DFT results

formula, case, functional, remark, log10(rate on TiN(100) / rate on Si3N4) at 250 °C, log10(rate on TiN(100) / rate on Si3N4) at 400 °C
"clean TiN(100) vs. amorphous Si3N4 (4.3 NH2/nm², 4.3 NH/nm²)", "initial uptake of SiH2I2 with no inhibitor, at 10 Pa precursor", transition-state theory on r²SCAN+rVV10 (no better than guessing on published processes), "this method missed its lab check on sticking probabilities; first steps on ideal surfaces, not a film's selectivity; one patch of a glass that a learned potential made; the slab has a lower form; this approach missed its lab check on selectivity; uptake on TiN(100) may be too high", 1.6, 2.5